First-principles data

| formula | case | functional | remark | result |
|---|---|---|---|---|
| an isolated pair of neutral Li and Hf atoms | lowest electronic state found, relative to the separate atoms | scalar-relativistic Hartree-Fock | not checked against measurements; lacks spin-orbit coupling, which matters here | interaction energy ΔE$_{int}$ at 2.2 Å 0.654 eV; interaction energy ΔE$_{int}$ at 2.4 Å 0.307 eV |
| isolated neutral Cl–La diatomic system | lowest-energy electronic solution found, vs. two non-interacting atoms | scalar-relativistic ωB97M-V | not checked against measurements | interaction energy ΔE$_{int}$ at 0.6 Å 944.4 eV; interaction energy ΔE$_{int}$ at 0.7 Å 568.8 eV; interaction energy ΔE$_{int}$ at 0.8 Å 368.5 eV; interaction energy ΔE$_{int}$ at 0.9 Å 246.9 eV; interaction energy ΔE$_{int}$ at 1 Å 168.7 eV; interaction energy ΔE$_{int}$ at 1.1 Å 114.9 eV |
| isolated neutral Hf–W diatomic system | lowest-energy electronic solution found, vs. two non-interacting atoms | scalar-relativistic r2SCAN | not checked against measurements | interaction energy ΔE$_{int}$ at 0.9 Å 434.8 eV; interaction energy ΔE$_{int}$ at 1 Å 255.4 eV |
| isolated neutral In–Cs diatomic system | lowest-energy electronic solution found, vs. two non-interacting atoms | scalar-relativistic LDA | not checked against measurements | interaction energy ΔE$_{int}$ at 0.8 Å 750.9 eV; interaction energy ΔE$_{int}$ at 0.9 Å 476.6 eV; interaction energy ΔE$_{int}$ at 1 Å 303.2 eV; interaction energy ΔE$_{int}$ at 1.1 Å 196.5 eV; interaction energy ΔE$_{int}$ at 1.2 Å 130.6 eV; interaction energy ΔE$_{int}$ at 1.3 Å 88.84 eV |
| isolated neutral B–Pb diatomic system | lowest-energy electronic solution found, vs. two non-interacting atoms | scalar-relativistic CCSD(T) | not checked against measurements | interaction energy ΔE$_{int}$ at 0.7 Å 235.8 eV |
| isolated neutral Te–Lu diatomic system | lowest-energy electronic solution found, vs. two non-interacting atoms | scalar-relativistic r2SCAN | not checked against measurements | interaction energy ΔE$_{int}$ at 1.5 Å 36.51 eV; interaction energy ΔE$_{int}$ at 1.6 Å 24.39 eV; interaction energy ΔE$_{int}$ at 1.8 Å 9.166 eV; interaction energy ΔE$_{int}$ at 2 Å 1.514 eV; interaction energy ΔE$_{int}$ at 2.2 Å -2.176 eV; interaction energy ΔE$_{int}$ at 2.4 Å -3.711 eV |
| isolated neutral Ne–Os diatomic system | lowest-energy electronic solution found, vs. two non-interacting atoms | scalar-relativistic PBE0 | not checked against measurements | interaction energy ΔE$_{int}$ at 0.25 Å 7264.4 eV; interaction energy ΔE$_{int}$ at 0.3 Å 4651.3 eV; interaction energy ΔE$_{int}$ at 0.35 Å 3097.0 eV; interaction energy ΔE$_{int}$ at 0.4 Å 2147.9 eV; interaction energy ΔE$_{int}$ at 0.45 Å 1535.1 eV; interaction energy ΔE$_{int}$ at 0.5 Å 1116.0 eV |
| an isolated pair of neutral Ba and Ir atoms | lowest electronic state found, relative to the separate atoms | scalar-relativistic LDA | not checked against measurements; lacks spin-orbit coupling, which matters here | interaction energy ΔE$_{int}$ at 1.2 Å 123.1 eV; interaction energy ΔE$_{int}$ at 1.3 Å 75.03 eV; interaction energy ΔE$_{int}$ at 1.4 Å 44.63 eV; interaction energy ΔE$_{int}$ at 1.5 Å 25.25 eV; interaction energy ΔE$_{int}$ at 1.6 Å 12.87 eV; interaction energy ΔE$_{int}$ at 1.8 Å 0.196 eV |
| isolated neutral Al–Pt diatomic system | lowest-energy electronic solution found, vs. two non-interacting atoms | scalar-relativistic LDA | not checked against measurements | interaction energy ΔE$_{int}$ at 0.6 Å 807.9 eV; interaction energy ΔE$_{int}$ at 0.7 Å 475.4 eV; interaction energy ΔE$_{int}$ at 0.8 Å 290.9 eV |
| isolated neutral Kr–Ta diatomic system | lowest-energy electronic solution found, vs. two non-interacting atoms | scalar-relativistic LDA | not checked against measurements; lacks spin-orbit coupling, which matters here | interaction energy ΔE$_{int}$ at 1.1 Å 139.1 eV; interaction energy ΔE$_{int}$ at 1.2 Å 91.68 eV; interaction energy ΔE$_{int}$ at 1.3 Å 60.81 eV; interaction energy ΔE$_{int}$ at 1.4 Å 40.64 eV; interaction energy ΔE$_{int}$ at 1.5 Å 27.05 eV; interaction energy ΔE$_{int}$ at 1.6 Å 17.95 eV |
| isolated neutral Zn–Mo diatomic system | lowest-energy electronic solution found, vs. two non-interacting atoms | scalar-relativistic r2SCAN | not checked against measurements | interaction energy ΔE$_{int}$ at 0.3 Å 8050.0 eV; interaction energy ΔE$_{int}$ at 0.35 Å 5419.6 eV; interaction energy ΔE$_{int}$ at 0.4 Å 3753.7 eV; interaction energy ΔE$_{int}$ at 0.45 Å 2679.1 eV; interaction energy ΔE$_{int}$ at 0.5 Å 1973.0 eV; interaction energy ΔE$_{int}$ at 0.6 Å 1057.6 eV |
| an isolated pair of neutral I and Tl atoms | lowest electronic state found, relative to the separate atoms | scalar-relativistic Hartree-Fock | not checked against measurements; lacks spin-orbit coupling, which matters here | interaction energy ΔE$_{int}$ at 1.2 Å 158.8 eV; interaction energy ΔE$_{int}$ at 1.3 Å 104.7 eV; interaction energy ΔE$_{int}$ at 1.4 Å 69.92 eV; interaction energy ΔE$_{int}$ at 1.5 Å 47.05 eV; interaction energy ΔE$_{int}$ at 1.6 Å 31.69 eV; interaction energy ΔE$_{int}$ at 1.8 Å 13.89 eV |